Compound & Symmetry & Theory & Electron DOS effective mass [m_0] & Conduction band effective density of states N$_c$ at 300 K [per cm³] & Energy offset of the second conduction band from the first [eV] & Hole effective mass m$_h$* [m_0] & Density of states effective mass of holes [m_0] & Valence band effective density of states N$_v$ at 300 K [per cm³] \\
\hline
tetragonal Cs$_2$SnBr$_2$Cl$_2$ & I4/mmm & r2SCAN+rVV10 & 0.80 & 1.8e+19 & 0.00 & 0.23 & 0.78 & 1.7e+19 \\